{"formula": "thallium(I) oxide (Tl2O)", "sg": "R-3m, No. 166", "xc": "r²SCAN+rVV10", "G [GPa]": 13.8, "elastic modulus (E) [GPa]": 35.7, "Poisson ratio": 0.29, "ρ_calc [g/cm3]": 10.4, "bulk modulus [GPa]": 26.9, "elastic anisotropy (universal index)": 0.64, "lab value": "density 10.36 g/cm³ (rhombohedral)"}
{"formula": "U2RuC2", "sg": "I4/mmm, No. 139", "xc": "r2SCAN meta-GGA", "G [GPa]": 51.2, "elastic modulus (E) [GPa]": 140, "Poisson ratio": 0.37, "ρ_calc [g/cm3]": 13.4, "bulk modulus [GPa]": 181, "elastic anisotropy (universal index)": 2.4}
{"formula": "Mn2FeNiN", "sg": "P4/mmm, No. 123", "xc": "r2SCAN meta-GGA", "G [GPa]": 96.7, "elastic modulus (E) [GPa]": 244, "Poisson ratio": 0.26, "ρ_calc [g/cm3]": 6.84, "bulk modulus [GPa]": 169, "elastic anisotropy (universal index)": 0.21}
{"formula": "MoCr4Al", "sg": "F-43m, No. 216", "xc": "r2SCAN meta-GGA", "G [GPa]": 106, "elastic modulus (E) [GPa]": 277, "Poisson ratio": 0.31, "ρ_calc [g/cm3]": 7.23, "bulk modulus [GPa]": 240, "elastic anisotropy (universal index)": 0.07}